Crystal & Space group & System & Theory & Remark & Result \\
\hline
amorphous In-Ga-Zn-O (In:Ga:Zn = 3:2:1) & - & O atom (bonded to 2 In and 1 Ga; 3.03 Å from the defect) at an O vacancy (charge 0; the missing O was bonded to 1 Ga and 3 Zn; nearest metals Zn at 1.6 Å, Ga at 1.7 Å, Zn at 2.3 Å, Zn at 2.5 Å and In at 3.2 Å) & LAK on r²SCAN geometries & such values missed their lab check; a learned potential made the glass & oxygen-17 quadrupolar coupling C_Q 4.99 MHz \\
second intermediate in the aqueous cleavage of the Si-Ge bond of SiH$_{2}$(GeH$_{3}$)-GeH$_{3}$ (a cluster model of SiGe) by F⁻ & - & 4 further explicit waters, etchant at 1 mol/L, associative path; at this point: with the bond broken and a new group on the center & B3LYP-D4/C-PCM & - & Si–Ge_LG distance (LG: leaving group) 3.544 Å; new Si–F bond length 1.680 Å; angle θ between the newly formed bond and the bond to the leaving group (LG) 160 deg \\
amorphous In-Ga-Zn-O (In:Ga:Zn = 2:1:3) & - & Zn atom (bonded to 4 O; 3.94 Å from the defect) at an O vacancy with one H 3.6 Å away (charge -1; as H on metal; the missing O was bonded to 1 In, 2 Ga and 1 Zn; the metals nearest to the vacant site are Ga at 1.3 Å, In at 1.7 Å, Zn at 2.7 Å, Ga at 3.1 Å and Zn at 3.3 Å) & r2SCAN & not checked against measurements; a learned potential made the glass; metals trap two of the electrons, and in HSE06 such forms are almost never as stable as charge +1; without the cell's charged background, about 0.2 eV higher per unit of positive charge; with the core hole its sign may differ & initial-state Zn 1s binding energy relative to the average for zinc in the defect-free film -0.17 eV; Zn 1s binding energy shift in the initial-state approximation, relative to the same atom without the defect -0.02 eV \\
single tin atom on the (0001) face of magnesium & - & - & transition-state theory on r²SCAN+rVV10 & this method missed its lab check on barriers; the prefactor is assumed, and may be tenfold off; only a scale, as the barrier is under 3 kT & k$_{hop}$ per path along the easiest direction (T = 25 °C) 1.1e+12 s⁻¹; k$_{hop}$ per path along the easiest direction (T = 100 °C) 2e+12 s⁻¹; k$_{hop}$ per path along the easiest direction (T = 250 °C) 4.1e+12 s⁻¹; k$_{hop}$ per path along the easiest direction (T = 400 °C) 6.6e+12 s⁻¹ \\
bare m-HfO$_{2}$(001) surface & - & Cl atom (in Cl3Si; bonded to Si; one of 2 alike) of reacted SiCl4 (split into Cl3Si (on Hf and O) and Cl (on Hf)), coverage 0.95 × 10¹⁴ cm⁻² & r²SCAN ΔSCF on r²SCAN+rVV10 geometries & not checked against measurements; the surface is metastable, as it has a lower form; includes a rearrangement of the slab; other products may be lower & Cl 2p3/2 core-level shift (CLS) from the line of Cl bound to Si in gas-phase SiCl$_{4}$ -0.69 eV; Cl 2p3/2 BE shift, initial-state part (reference: Cl bonded to Si in gas-phase SiCl$_{4}$) 0.25 eV; final-state relaxation contribution to the Cl 2p3/2 chemical shift from chlorine bonded to silicon in the free SiCl$_{4}$ molecule -0.94 eV \\
monoclinic O$_{2}$Zr & - & N$_{\mathrm{i}}$ defect, N↑ − N↓ equivalent to 0 μB at q = -1 and 1 μB at q = -2 & HISS & a lower electronic state was found; one charge is never the lowest (negative U); from an extrapolated curve; such values missed their lab check & E$_{rel}$ (q = -2, from the q = -1 geometry) 3.56 eV \\
HCHO(ads) → CH$_{2}$(ads) + O(ads) on Ru(0001) at a CH$_{2}$CHCH$_{2}$ precoverage of 2.9 nm⁻² & - & 1.02 nm² surface supercell & harmonic transition-state theory on r²SCAN+rVV10//rev-vdW-DF2 & the same calculation in rev-vdW-DF2 missed its lab check on clean surfaces' barriers; any barrier to entering the layer is left out & common logarithm of the reaction probability per surface collision from the gas phase at 300 °C, layer blocking not included 0.0 \\
amorphous SiO$_{2}$ with a surface OH density of 4.1 nm⁻² & - & reaction O-H* + O-SiHMe(OEt)* → (O)2SiHMe* + EtOH (later ligand exchange; following O-H* + SiHMe(OEt)2 → O-SiHMe(OEt)* + EtOH; the grafted Si is bonded to one O of the surface), 1.45 nm² surface cell & HSE06-D3(BJ)//r²SCAN+rVV10 & r2SCAN+rVV10 missed its lab check on barriers; one patch of a glass that a learned potential made; the reference surface relaxed to a lower form & barrier height ΔE‡ 1.49 eV; reverse energy barrier from the product state before desorption 1.01 eV \\
diamond cubic Si & Fd$\bar{3}$m & Ru$_{\mathrm{i}}$ defect, N↑ − N↓ equivalent to 1 μB at q = +1 and 2 μB at q = 0 & DD-r²SCAN & - & mass-weighted displacement ΔQ between charge states +1 and 0 0.64 amu^½ Å; max. atomic displacement, +1/0 0.03 Å \\
Si$_{2}$H$_{6}$* + F* → SiH$_{3}$SiH$_{2}$* + HF* over Ir(211) at an F precoverage of 12.8 per nm² & - & 1.09 nm² surface supercell & harmonic transition-state theory on r²SCAN+rVV10//rev-vdW-DF2 & the same calculation in rev-vdW-DF2 missed its lab check on clean surfaces' barriers; the layer rearranges into a higher form than its reference, and a lower one may exist; an adsorbed state may be short-lived; an adsorbate has partly split; an earlier saddle may be higher & log10 of the backward rate constant in site⁻¹ s⁻¹ at 300 °C and unit coverages -10.8 \\
the aqueous cleavage of the Si-O bond of Si(CH2CH2CF3)(OH)2-OSiH3 (a cluster model of a low-k film or a silane's monolayer) by HF & - & 3 further explicit waters, etchant at 1 mol/L, associative path & ωB97M-V/SMD//B3LYP-D4 & this method missed its lab check & maximum Gibbs energy rise from the reactants or any minimum to a later transition state at 25 °C 62.0 kJ/mol; log10 of the Eyring rate constant per bond (s⁻¹) at 25 °C and 1 M etchant 1.9; common logarithm of the per-bond second-order rate constant k$_{2}$ in L mol⁻¹ s⁻¹ (Eyring theory, 25 °C, infinite dilution) 1.9 \\
a 4-atom Ag cluster on β-Si3N4(10-10) with 4.5 NH2 and 4.5 NH per nm² & - & lowest form found, unreacted with the surface & PBEsol & the same calculation in r2SCAN+rVV10 missed its lab check & average adatom–adatom binding energy per atom of the cluster, isolated-adatom reference (positive = attractive) 1.37 eV; E$_{form}$ per atom (vs. bulk metal) 1.18 eV; energy released per atom on forming the adsorbed cluster from free gas-phase atoms (positive if exothermic) 1.91 eV; energy to split into supported clusters of 2 and 2 atoms 0.64 eV \\